First-principles data

Q: What does MACE-MPA-0 (machine-learned potential) give for AuSi (Immm)?
A: The E_f is 0.06 eV per atom.

Task: estimate the r2SCAN+rVV10 result for ordered Ba₀.₇₅Sr₀.₂₅O (Pm-3m).
Answer: E_f -2.89 eV per atom

Q: What does r2SCAN+D3(BJ) give for LiH₃S₂ (C2/m)?
A: The E_f is -0.53 eV per atom.

Q: What does BEEF-vdW give for In₆GaP₇ (R3m) (remark: doubtful: it includes the strain energy of another functional's geometry)?
A: The E_f is -0.22 eV per atom.